When the gas-phase ligand exchange Ni(CH2CHCH2)Cp + AlCl3 → Ni(CH2CHCH2)Cl + AlCpCl2 is calculated with r2SCAN-D4//ωB97X-D3(BJ) (remark: not checked against measurements), the ΔH_TS (298 K, singlet, step 1 of 2, vs. separated reactants) is -34.8 kJ/mol.

We ran DD-RSH-CAM on a Sr dopant on an Al site in wurtzite AlN (P6₃mc) and found that its shortest Sr–N bond length, q = +2 is 2.26 Å, its Δr(Sr) from the lattice site, q = +2 is 0.12 Å, its shortest Sr–N bond length, q = +1 is 2.29 Å, its Δr(Sr) from the lattice site, q = +1 is 0.16 Å, its shortest Sr–N bond length, q = 0 is 2.27 Å and its Δr(Sr) from the lattice site, q = 0 is 0.15 Å.

When Ru on Hf's site in monoclinic HfO2 (P21/c) (net spin 1 μB at charge -3 and 0 μB at charge -4, in a metastable form at charge -3) is calculated with r²SCAN (remark: one charge is never the lowest (negative U); the carrier changes its orbital on the way; one vibration describes it poorly; such barriers missed their lab check, and real ones can be far lower), the classical e⁻ capture barrier (CCD curve crossing, q_initial = -3) is 0.30 eV and the ΔE_b for e⁻ capture (Marcus), initial charge state -3 is 0.11 eV.

We ran rev-vdW-DF2 on CH₃C(CH)CHC(CH₂)CH₃ on Ru(101̄5) (remark: this method missed its lab check) and found that its formation energy relative to CH₄(g) and H₂(g) is 4.16 eV.

When the aqueous conversion of [Zn(C6H4N3)(H2O)5]⁺ (octahedral, singlet, ligand bound by 1 ring N) to [Zn(C6H4N3)(H2O)4]⁺ (trigonal bipyramidal, singlet, ligand bound by 1 ring N) (balanced by liquid water; ligand, in any protonation state: benzotriazole) is calculated with LC-ωPBE-D3(BJ)/SMD//B3LYP-D4 with no outer waters (remark: not checked against measurements), the standard Gibbs energy difference (products − reactants) at 25 °C is -1.4 kJ/mol.

When a surface N atom (bonded to H and Si, and to Ir of the adsorbate; accepting an H bond from N; 0.2 Å above the adsorbate-free surface's top heavy atom) beside the adsorbed product of the step N-H* + Ir(acac)3 → N-Ir(acac)2* + Hacac on β-Si₃N₄(0001) surface with 6.0 NH₂ and 6.0 NH groups per nm² (adsorbed at a surface density of 0.67 × 10¹⁴ per cm²) is calculated with r2SCAN+rVV10 (remark: the product may have lower forms), the N–H bond length is 1.01 Å, the N–Si bond length is 1.70 Å, the bond length between surface N and adsorbate Ir is 2.08 Å and the hydrogen-bond distance to the H of the donor N–H group is 2.26 Å.

We ran optB88-vdW//rev-vdW-DF2 on the reaction Mo(N(CH3)2)(NH2)* → Mo(HN(CH3)2)(NH)* on Mo/N-terminated β-Mo2N(001) (remark: the same calculation in rev-vdW-DF2 missed its lab check) and found that its reaction barrier measured from the adsorbed reactant is 2.13 eV.

We ran rev-vdW-DF2 on hydrogen loss from adsorbed HCHO (HCHO* → HCO* + H*) on the Mo/Si-terminated (110) slab of tetragonal MoSi₂ and found that its TS C···H distance (bond cleavage) is 1.76 Å, its imaginary frequency of the transition state (magnitude, rigid slab) is 779 cm^-1, its net charge on the adsorbate at the saddle point (Bader partitioning) is -1.79 e and its ΔZPE‡ (forward) is -0.14 eV.

When the H-vacancy pair (Hᵢ–Va_{O}) in rutile SnO₂ (charge +1, atom: O with 3 Sn at 2.05 to 2.10 Å, 2.6 Å from the defect) is calculated with HSE06 ΔSCF on r2SCAN geometries (remark: such values missed their lab check; the H fills the vacancy), the ΔE_B(O 1s) relative to the perfect crystal is 0.57 eV.

When SiH₃N(CH₃)₂ on Co/Si-terminated CoSi(100) is calculated with RPBE//rev-vdW-DF2 (remark: the same calculation in rev-vdW-DF2 missed its lab check on binding energies; some starts fell apart, so it may be short-lived), the adsorption free energy in the harmonic approximation at 200 °C and 10 Pa is 0.61 eV, the adsorption free energy in the harmonic approximation at 300 °C and 10 Pa is 0.90 eV and the adsorption free energy in the harmonic approximation at 400 °C and 10 Pa is 1.18 eV.

When interstitial Cl in Mo (Im-3m) is calculated with r²SCAN (remark: not checked against measurements; may not be converged with the cell's size), the formation energy relative to the most stable Cl site is 2.88 eV.

We ran scalar-relativistic ωB97M-V on an isolated pair of neutral Fe and Te atoms (lowest electronic state found, head-on collision, by centre-of-mass energy) (remark: not checked against measurements) and found that its r_min at 1000 eV is 0.619 Å and its r_min at 3000 eV is 0.4442 Å.

We ran GGA-PBEsol on wurtzite AlN co-doped with Mg (8.33% of cation sites) and Ti (8.33% of cation sites) (single-domain (0001) epitaxial film, +3% biaxial strain, alloy modeled by one Al₄₀Mg₄Ti₄N₄₈ SQS) (remark: not checked against measurements) and found that its piezoelectric constant e33 is 2.88 C/m², its piezoelectric constant e31 is -0.50 C/m², its piezoelectric constant e15 is -0.11 C/m² and its clamped-film piezoelectric coefficient e31,f is -2.21 C/m².

We ran r2SCAN-D4//ωB97X-D3(BJ) on Cl⁻ formation from gaseous AlHFCl by electron-induced ion-pair dissociation, leaving AlHF⁺ (remark: not checked against measurements) and found that its thermodynamic threshold energy at 0 K is 9.35 eV.

We ran r2SCAN on r2SCAN+rVV10 geometries on a C atom (in C3H9AlNO; bonded to H, O and 2 C) of the adsorbed product of the step O-AlMe(OiPr)* + NH3 → O-Al(NH2)(OiPr)* + CH4 (earlier: AlMe2(OiPr) monomer binds at O-H and loses Me as CH4) on α-cristobalite SiO2(101) with 4.9 single silanols per nm² (coverage 0.61 per nm²) (remark: the product may have lower forms) and found that its ground-state QTAIM charge of C is 0.58 e, its Q_Bader of C (final state, incl. core-hole charge) is -0.54 e and its adsorbate Bader electron gain in the core-hole state (overstates charge transfer) is 0.08.

When an O atom (bonded to 2 In, 1 Ga and 1 Zn at 1.85 to 2.25 Å) in In-Ga-Zn oxide (amorphous, 4:2:3 metal atomic ratio) (sample 5, generated by quenching, no defect introduced) is calculated with r2SCAN with semicore states (remark: such values missed their lab check; a learned potential made the glass), the C_Q(¹⁷O) is -2.02 MHz.

We ran r2SCAN molecular dynamics on one impact of a neutral 5 eV Cl atom on MoS₂ (monolayer) (incident along the normal, aimed at a point 0.1 Å from the highest Mo atom, on a line that passes 1.77 Å from S at the top and 1.80 Å from S at the top, slab at 0 K, depths below the host's highest atom, negative above it) (remark: one trajectory, not a mean) and found that its projectile depth in the 97.5 fs snapshot is -1.94 Å, its projectile depth in the 116.5 fs snapshot is -2.51 Å, its projectile depth in the 136 fs snapshot is -3.06 Å and its projectile depth in the 156.6 fs snapshot is -3.61 Å.

We ran scalar-relativistic r2SCAN on an isolated Si⁰–Pd⁰ atom pair (for the lowest-energy unrestricted determinant found) and found that its ⟨S^2⟩ at 0.2 Å separation is 0.00, its ⟨S^2⟩ at 0.25 Å separation is 0.00, its ⟨S^2⟩ at 0.3 Å separation is 0.00, its ⟨S^2⟩ at 0.35 Å separation is 2.01, its ⟨S^2⟩ at 0.4 Å separation is 2.01 and its ⟨S^2⟩ at 0.45 Å separation is 2.01.

We ran HSE06 ΔSCF on r2SCAN+rVV10 geometries on a surface O atom (bonded to Ga and In, and to Al of the adsorbate; 0.3 Å below the adsorbate-free surface's top heavy atom) beside intact adsorbed AlCl3 on bare a-InGaZnO₄ (adsorbed at a surface density of 0.86 × 10¹⁴ per cm²) (remark: its lab check passed, but had no case like this; one small patch, and a learned potential made the glass) and found that its binding energy E_b of the oxygen 1s level with respect to the vacuum level of the surface without adsorbates (calibrated to one measured line) is 536.57 eV and its O 1s binding energy shift relative to the substrate peak is 0.53 eV.

We ran r2SCAN+rVV10 on N₂H₄ adsorbed at the bare (1̄11) face of monoclinic ZrO₂ (associative (non-dissociative) adsorption at 0.75 nm⁻²) and found that its adsorption energy (negative if bound) is -1.95 eV.

When a surface Ge atom (bonded to 3 Ge, and to N of the adsorbate; 0.6 Å below the adsorbate-free surface's top heavy atom) beside intact adsorbed pyridine on clean Ge(100)-p(2×2) surface with asymmetric dimers (adsorbed at a surface density of 0.78 × 10¹⁴ per cm²) is calculated with r2SCAN ΔSCF on r2SCAN+rVV10 geometries (remark: a 3p hole stands in for the 3d one), the binding energy E_b of the germanium 3d5/2 level with respect to the vacuum level of the surface without adsorbates (calibrated to one measured line) is 34.16 eV, the Ge 3d5/2 binding energy shift relative to the substrate peak is 0.36 eV, the initial-state contribution to the substrate-referenced germanium 3d5/2 binding-energy shift is 0.22 eV and the final-state (screening) contribution to the Ge 3d5/2 binding energy shift from the substrate line is 0.14 eV.

When Gd–Ge co-doped polar o-phase Hf₀.₅Zr₀.₅O₂ (Pca2_1) with Gd on 6.25% and Ge on 3.12% of cation sites, compensated by vacancies on 1.56% of O sites (zero pressure, one Zr₁₅Hf₁₄Gd₂GeO₆₃ SQS) is calculated with LDA (remark: not checked against measurements), the unit-cell edge length a is 5.196 Å, the lattice parameter b is 5.021 Å and the lattice parameter c is 5.044 Å.

When the 12 O atoms (those within 4 Å of the defect) at interstitial H (charge -1; as H on metal; nearest metals In at 1.9 Å, In at 2.0 Å, In at 2.7 Å, In at 2.9 Å and In at 3.4 Å) in amorphous oxide of In and Zn in the atomic ratio 5:1 is calculated with r²SCAN (remark: not checked against measurements; a learned potential made the glass; usually not the lowest form at this charge; includes a lasting rearrangement of the glass; without the cell's charged background, about 0.2 eV higher per unit of positive charge), the average initial-state O 1s BE shift vs. the same atoms in the defect-free cell is -0.01 eV.

When Ir on Si's site in 3C-SiC (F-43m) is calculated with DD-RSH-CAM (remark: spin-orbit coupling matters here, and is left out; less sure for a partly filled d or f shell; a charge may not be stable), the acceptor level (0/−1) above E_v is 2.39 eV and the acceptor level (0/−1) below E_c is 0.05 eV.

We ran PBE0-D3(BJ)//ωB97X-D3(BJ) on gaseous BF2Cl (name: chlorodifluoroborane) (remark: not checked against measurements; the ion is at best metastable) and found that its adiabatic electron affinity (AEA) is -0.08 eV and its anion vertical detachment energy is 1.65 eV.

When interstitial H in amorphous In-Ga-Zn oxide (In:Ga:Zn = 1:4:1) (174-atom sample no. 8) is calculated with HISS + transition-state theory with r2SCAN prefactors (remark: a learned potential made the glass; the activation energy is too high, to judge by measurements), the log D (base 10, D in cm²/s) for the +1 charge state at 100 °C is -22.0, the log D (base 10, D in cm²/s) for the +1 charge state at 200 °C is -17.5, the log D (base 10, D in cm²/s) for the +1 charge state at 300 °C is -14.6 and the log D (base 10, D in cm²/s) for the +1 charge state at 400 °C is -12.4.

We ran r2SCAN + a Boltzmann size-effect model on rutile-type IrO₂ ((100) single crystal, in-plane transport perpendicular to [001], fully diffuse surface scattering (p = 0)) (remark: not checked against measurements; its bulk resistivity comes from a calculation that missed its lab check) and found that its line resistivity at 295 K (5 nm CD, aspect ratio 1) is 25.9 uOhm cm, its line resistivity at 295 K (10 nm CD, aspect ratio 1) is 16.8 uOhm cm and its line resistivity at 295 K (20 nm CD, aspect ratio 1) is 11.9 uOhm cm.

When dissociation of adsorbed SiHF into SiF* and H* on Si-terminated TaSi₂(101̄2) is calculated with harmonic transition-state theory on optB88-vdW//rev-vdW-DF2 (remark: the same calculation in rev-vdW-DF2 missed its lab check on barriers), the log10(k_rev/s⁻¹) at 300 °C, per site at unit coverages is 10.7.

When the tetragonal P42/nmc phase of Hf₀.₅Zr₀.₅O₂ with P substituting on 12.5% of the cation sublattice, charge-balanced by vacancies on 3.12% of the cation sites (zero pressure, one Zr₁₄Hf₁₃P₄O₆₄ SQS) is calculated with r2SCAN+rVV10 (remark: not checked against measurements; the tetragonal cell is distorted, and is tetragonal only on average), the pseudocubic short-axis length is 5.026 Å, the intermediate-length cell edge in the pseudocubic setting is 5.031 Å and the longest edge of the pseudocubic cell is 5.277 Å.

When InP (F-43m) (in tension along [211], other stresses relaxed) is calculated with r²SCAN, the energy relative to the unstrained structure at 1% tensile strain is 0.8 meV atom⁻¹, the energy relative to the unstrained structure at 2.5% tensile strain is 4.6 meV atom⁻¹, the energy relative to the unstrained structure at 5% tensile strain is 18.2 meV atom⁻¹, the energy relative to the unstrained structure at 7.5% tensile strain is 40.1 meV atom⁻¹, the energy relative to the unstrained structure at 10% tensile strain is 69.7 meV atom⁻¹ and the energy relative to the unstrained structure at 12.5% tensile strain is 105.8 meV atom⁻¹.

When the reaction SiH4(g) → SiH3* + H* (dissociative adsorption) at the two atoms of one dimer (bare Si and bare Si) on clean Si(001)-2×1, with one Ge atom just under the site (2.36 nm² cell) is calculated with transition-state theory on r2SCAN+rVV10 (remark: this method missed its lab check on barriers), the log k (base 10, s⁻¹) referenced to the adsorbed state, T = 800 °C is 11.0 and the log k (base 10, s⁻¹) referenced to the adsorbed state, T = 1000 °C is 11.1.

When the reaction BuSH → SBu* + H* (by S-H scission; BuSH = butanethiol) on amorphous Ta₂O₅ with 4.7 OH per 100 Å² of surface (cell footprint 1.27 nm²) is calculated with r2SCAN+rVV10 (remark: one patch of a glass that a learned potential made; the slab has a lower form), the interatomic distance across the newly formed H–O bond in the relaxed product is 0.98 Å and the interatomic distance across the newly formed S–Ta bond in the relaxed product is 2.49 Å.